Computed values

InSb$_2$Se$_3$ [P$\bar{3}$m1], neutral native antimony interstitial, 48 atoms per supercell by HSE06+D3(BJ) => computed E$_{gap}$ (HOMO-LUMO) 0.000 eV
Sr2CuB2O6 [P21/c], neutral Cu-on-Sr antisite, 44-atom cell by HSE06 => computed E$_{gap}$ (HOMO-LUMO) 2.151 eV, M$_{tot}$ per cell 5 Bohr magnetons, highest spin moment of any atom 0.747 Bohr magnetons